r²SCAN+U and HSE06 run on MnMg2SbO6 [P1, #1] (remark: signs depend on the cell's orientation) finished: piezoelectric stress coefficient (e21) = -0.01 C/m², piezoelectric stress coefficient (e22) = -0.22 C/m², piezoelectric stress coefficient (e23) = -0.13 C/m², piezoelectric stress coefficient (e24) = 0.00 C/m², piezoelectric stress coefficient (e25) = -0.08 C/m², piezoelectric stress coefficient (e26) = 0.12 C/m²
DFT-r2SCAN run on Al4B6O15 [R3, #146] (remark: signs depend on the cell's orientation) finished: piezoelectric stress coefficient (e11) = 0.02 C/m², piezoelectric stress coefficient (e14) = 0.02 C/m², piezoelectric stress coefficient (e15) = -0.01 C/m², piezoelectric stress coefficient (e22) = -0.15 C/m², piezoelectric stress coefficient (e31) = -0.04 C/m², piezoelectric stress coefficient (e33) = 0.06 C/m²
DFT-r2SCAN run on ordered Hf0.5Zr0.5O2 [P21, #4] (remark: signs depend on the cell's orientation) finished: piezoelectric stress coefficient (e14) = 0.01 C/m², piezoelectric stress coefficient (e16) = 0.69 C/m², piezoelectric stress coefficient (e21) = -1.67 C/m², piezoelectric stress coefficient (e22) = -1.39 C/m², piezoelectric stress coefficient (e23) = -1.87 C/m², piezoelectric stress coefficient (e25) = 0.07 C/m²
DFT-r2SCAN run on Zn2MoO7Se [P21, #4] (remark: signs depend on the cell's orientation) finished: piezoelectric stress coefficient (e14) = 0.11 C/m², piezoelectric stress coefficient (e16) = 0.01 C/m², piezoelectric stress coefficient (e21) = 0.01 C/m², piezoelectric stress coefficient (e22) = -0.39 C/m², piezoelectric stress coefficient (e23) = -0.08 C/m², piezoelectric stress coefficient (e25) = 0.05 C/m²
r²SCAN+U and HSE06 run on W3V5O20 [P1, #1] (remark: signs depend on the cell's orientation) finished: piezoelectric stress coefficient (e31) = -0.17 C/m², piezoelectric stress coefficient (e32) = 0.25 C/m², piezoelectric stress coefficient (e33) = 0.42 C/m², piezoelectric stress coefficient (e34) = -0.04 C/m², piezoelectric stress coefficient (e35) = -0.02 C/m², piezoelectric stress coefficient (e36) = 0.02 C/m²
r²SCAN+U and HSE06 run on NiMn2SnO6 [P1] (remark: signs depend on the cell's orientation) finished: piezoelectric stress coefficient (e11) = -0.03 C/m², piezoelectric stress coefficient (e12) = -0.13 C/m², piezoelectric stress coefficient (e13) = 0.02 C/m², piezoelectric stress coefficient (e14) = 0.17 C/m², piezoelectric stress coefficient (e15) = -0.01 C/m², piezoelectric stress coefficient (e16) = -0.15 C/m²
DFT-r2SCAN run on B3AsO6 [C2, #5] (remark: signs depend on the cell's orientation) finished: piezoelectric stress coefficient (e14) = 0.37 C/m², piezoelectric stress coefficient (e16) = -0.67 C/m², piezoelectric stress coefficient (e21) = -0.54 C/m², piezoelectric stress coefficient (e22) = -0.40 C/m², piezoelectric stress coefficient (e23) = -0.33 C/m², piezoelectric stress coefficient (e25) = 0.12 C/m²
r²SCAN+U and HSE06 run on VCo4NiS8 [R3m, #160] (remark: signs depend on the cell's orientation) finished: piezoelectric stress coefficient (e31) = -0.02 C/m², piezoelectric stress coefficient (e32) = 0.22 C/m², piezoelectric stress coefficient (e33) = -0.28 C/m², piezoelectric stress coefficient (e35) = 0.16 C/m²